Computed values

According to HSE06, Ga₃LaSrO₇ [Cmm2] has a calculated bandgap of 5.04 eV. According to HSE06, Ca3Al3N5 [P-1] has a calculated bandgap of 3.81 eV. At the HSE06 level, SnCd₇Cu₁₆Si₈S₃₂ [Cm] shows a calculated bandgap of 2.23 eV. At the HSE06 level, K2ZnI4 [P21/m] shows a calculated bandgap of 4.20 eV.